DFT results

Nb at the coincidence interface between Ru(0001) and bcc Ta(110), interfacial solute density of one atom per 0.76 nm², 6:5 surface cells in coincidence at 19.5°, tantalum layer strained by 0.2% and -1.8% by r2SCAN meta-GGA (remark: not checked against measurements; an idealized interface, with no sites tried inside the Ta) → segregation energy from a substitutional site in bulk Ru (negative if bound) (most stable site) -0.18 eV
In at the symmetric [1-100] tilt grain boundary with (11-21) boundary plane in hcp Ru, segregation site: most open Ru, boundary area per solute atom = 0.84 nm² by r2SCAN meta-GGA (remark: this method missed its lab check) → segregation energy from a substitutional site in bulk Ru (negative if bound) -0.54 eV
Ti at the coincidence boundary between Ru (0001) and trigonal α-quartz SiO$_2$ (0001) terminated by O, solute coverage 1 atom per 0.82 nm², 13:4 coincidence cell, 13.9° rotation, SiO$_2$ strained -0.9% and -0.9% by DFT (PBEsol) (remark: not checked against measurements; an idealized interface, with no sites tried inside the SiO2) → segregation energy from a substitutional site in bulk Ru (negative if bound) (most stable site) -2.95 eV
nickel segregated at the Ru(0001)∥Si-terminated 3C-SiC(111) coincidence interface, solute coverage 1 atom per 0.76 nm², 4:3 coincidence cell, 30° rotation, SiC strained 1.4% and 1.4% by r2SCAN meta-GGA (remark: not checked against measurements; an idealized interface, with no sites tried inside the SiC) → segregation energy from a substitutional site in bulk Ru (negative if bound) (most stable site) -0.56 eV
Al at the coincidence interface of Ru(0001) with two sheets of graphene, one solute atom per 0.82 nm², matched at 13:16 surface cells, rotated by 13.9°, graphene strained by -1% and -1% by rev-vdW-DF2 (remark: not checked against measurements; an idealized interface, with no sites tried inside the graphene) → segregation energy from a substitutional site in bulk Ru (negative if bound) (most stable site) -0.94 eV